DFT results

Within DFT-PBEsol, trigonal Bi₂GeN₂O₂ (No. 164) is found to have a strong optical absorption onset E_onset at 10 μm⁻¹ of 1.980 eV, a reflectivity R(λ = 589 nm) of 33.82 %, a real part of the complex refractive index at 589 nm of 3.685, an extinction coefficient k at 589 nm of 0.570, a real part of the complex refractive index at 193 nm of 1.786 and an extinction coefficient k at 193 nm of 1.720.
Within DFT-PBEsol, tetragonal Ba₂Sr₄TiO₈ (No. 139) is found to have a strong optical absorption onset E_onset at 10 μm⁻¹ of 3.338 eV, a reflectivity R(λ = 589 nm) of 14.21 %, a real part of the complex refractive index at 589 nm of 2.210, an extinction coefficient k at 589 nm of 0.000, a real part of the complex refractive index at 193 nm of 2.127 and an extinction coefficient k at 193 nm of 0.741.
trigonal HfSn₂PtS₈ (No. 156) (+3.6% biaxial strain in the (0001) plane) was studied in B1WC, where its strong optical absorption onset E_onset at 10 μm⁻¹ equals 2.247 eV, its reflectivity R(λ = 589 nm) equals 31.44 %, its real part of the complex refractive index at 589 nm equals 3.541, its extinction coefficient k at 589 nm equals 0.196, its real part of the complex refractive index at 193 nm equals 2.526 and its extinction coefficient k at 193 nm equals 1.865.
Within DFT-PBEsol, tetragonal magnesium telluride (No. 136) is found to have a strong optical absorption onset E_onset at 10 μm⁻¹ of 3.304 eV, a reflectivity R(λ = 589 nm) of 21.02 %, a real part of the complex refractive index at 589 nm of 2.693, an extinction coefficient k at 589 nm of 0.000, a real part of the complex refractive index at 193 nm of 1.410 and an extinction coefficient k at 193 nm of 2.335.
orthorhombic Fr₃RbBrCl₃ (No. 38) was studied in mBEEF, where its strong optical absorption onset E_onset at 10 μm⁻¹ equals 5.990 eV, its reflectivity R(λ = 589 nm) equals 5.290 %, its real part of the complex refractive index at 589 nm equals 1.597, its extinction coefficient k at 589 nm equals 0.000, its real part of the complex refractive index at 193 nm equals 1.930 and its extinction coefficient k at 193 nm equals 0.227.
Within r2SCAN+D3(BJ), monoclinic gold trichloride (No. 14) (+1.5% biaxial strain in the (001) plane) is found to have a strong optical absorption onset E_onset at 10 μm⁻¹ of 1.899 eV, a reflectivity R(λ = 589 nm) of 27.58 %, a real part of the complex refractive index at 589 nm of 2.817, an extinction coefficient k at 589 nm of 0.995, a real part of the complex refractive index at 193 nm of 1.710 and an extinction coefficient k at 193 nm of 0.476.
Pb2SnTi3O9 (Cmmm) was studied in GW (G0W0@r2SCAN), where its strong optical absorption onset E_onset at 10 μm⁻¹ equals 4.058 eV, its reflectivity R(λ = 589 nm) equals 21.18 %, its real part of the complex refractive index at 589 nm equals 2.705, its extinction coefficient k at 589 nm equals 0.000, its real part of the complex refractive index at 193 nm equals 2.714 and its extinction coefficient k at 193 nm equals 1.753.
Within DFT-HSE06, tetragonal cesium lead tribromide (No. 127) is found to have a strong optical absorption onset E_onset at 10 μm⁻¹ of 3.554 eV, a reflectivity R(λ = 589 nm) of 12.13 %, a real part of the complex refractive index at 589 nm of 2.069, an extinction coefficient k at 589 nm of 0.000, a real part of the complex refractive index at 193 nm of 1.522 and an extinction coefficient k at 193 nm of 0.707.
Mg2BiSbO6 (R-3) was studied in B3PW91, where its strong optical absorption onset E_onset at 10 μm⁻¹ equals 4.725 eV, its reflectivity R(λ = 589 nm) equals 11.46 %, its real part of the complex refractive index at 589 nm equals 2.024, its extinction coefficient k at 589 nm equals 0.000, its real part of the complex refractive index at 193 nm equals 2.759 and its extinction coefficient k at 193 nm equals 0.844.
Within DFT-r2SCAN, Li7TaO6 (R3) is found to have a strong optical absorption onset E_onset at 10 μm⁻¹ of 5.267 eV, a reflectivity R(λ = 589 nm) of 9.477 %, a real part of the complex refractive index at 589 nm of 1.889, an extinction coefficient k at 589 nm of 0.000, a real part of the complex refractive index at 193 nm of 1.814 and an extinction coefficient k at 193 nm of 1.177.
orthorhombic carbon ditelluride (No. 64) was studied in MS-B86bl, where its strong optical absorption onset E_onset at 10 μm⁻¹ equals 1.317 eV, its reflectivity R(λ = 589 nm) equals 40.90 %, its real part of the complex refractive index at 589 nm equals 3.066, its extinction coefficient k at 589 nm equals 2.054, its real part of the complex refractive index at 193 nm equals 2.077 and its extinction coefficient k at 193 nm equals 0.847.
AgBC4N4 (P-43m) (+0.8% biaxial strain in the (001) plane) was studied in DFT-PBEsol, where its strong optical absorption onset E_onset at 10 μm⁻¹ equals 4.181 eV, its reflectivity R(λ = 589 nm) equals 7.995 %, its real part of the complex refractive index at 589 nm equals 1.788, its extinction coefficient k at 589 nm equals 0.000, its real part of the complex refractive index at 193 nm equals 2.071 and its extinction coefficient k at 193 nm equals 0.127.
orthorhombic PdGeS (No. 29) (-0.75% biaxial strain in the (010) plane) was studied in DFT-HSE06, where its strong optical absorption onset E_onset at 10 μm⁻¹ equals 1.412 eV, its reflectivity R(λ = 589 nm) equals 46.43 %, its real part of the complex refractive index at 589 nm equals 4.868, its extinction coefficient k at 589 nm equals 1.383, its real part of the complex refractive index at 193 nm equals 1.714 and its extinction coefficient k at 193 nm equals 1.869.
Within DFT-HSE06, tetragonal Rb₄TaNb₃N₈ (No. 81) (on the lattice of K4TaNb3N8) is found to have a strong optical absorption onset E_onset at 10 μm⁻¹ of 3.415 eV, a reflectivity R(λ = 589 nm) of 19.08 %, a real part of the complex refractive index at 589 nm of 2.551, an extinction coefficient k at 589 nm of 0.000, a real part of the complex refractive index at 193 nm of 2.138 and an extinction coefficient k at 193 nm of 0.847.
Within DFT-PBEsol, rhombohedral CaZnCdTeO₆ (No. 146) is found to have a strong optical absorption onset E_onset at 10 μm⁻¹ of 3.310 eV, a reflectivity R(λ = 589 nm) of 14.81 %, a real part of the complex refractive index at 589 nm of 2.251, an extinction coefficient k at 589 nm of 0.012, a real part of the complex refractive index at 193 nm of 2.273 and an extinction coefficient k at 193 nm of 0.425.
Within DFT-PBEsol, K2PdF3Cl (Amm2) is found to have a strong optical absorption onset E_onset at 10 μm⁻¹ of 4.286 eV, a reflectivity R(λ = 589 nm) of 8.648 %, a real part of the complex refractive index at 589 nm of 1.832, an extinction coefficient k at 589 nm of 0.035 and an extinction coefficient k at 193 nm of 0.182.